DFT results

Compound	Symmetry	System	Theory	Theoretical electronic band gap [eV]
Br4IIn5	C2/m	under +3.6% shear between [001] and [010]	DFT-PBEsol	0.72
CsLaO2	R-3m	-	hybrid DFT (HSE06)	3.91